ordered Hf0.5Zr0.5O2 in P21 | PBE | electron effective mass 1.52 m_e
CoCrCl3Br3 in R3 | LDA | electron effective mass 3.38 m_e
Al3GaIn2N6 in Cm | PBEsol | electron effective mass 0.20 m_e
PbTlI2Br in P4/mmm | PBEsol | electron effective mass 0.14 m_e
ZnBe3O4 in Amm2, uniaxial [010] strain of +1.5% | PBEsol | electron effective mass 0.45 m_e
rhombohedral Al4C3 in R-3m, +1.6% biaxial strain in the (0001) plane, other dimensions held | PBE+D3 (remark: doubtful) | electron effective mass 0.34 m_e
AlGa5N6 in R3, uniaxial [0001] strain of +0.5% | PBEsol+D3(BJ) | electron effective mass 0.19 m_e
LaBiAl2O6 in P42/mcm | PBEsol | electron effective mass 0.45 m_e
TaTi2LaO8 in I-4m2 | PBEsol | electron effective mass 1.05 m_e
ordered AlIn0.5Ga0.5O3 in R3, +2% (0001) biaxial strain | PBE | electron effective mass 0.28 m_e
Ga2Al3PAs4 in I-4m2 | LDA | electron effective mass 0.12 m_e
ordered Cd0.5Zn0.5Se0.25S0.25Te0.5 in P3m1 | PBEsol | electron effective mass 0.09 m_e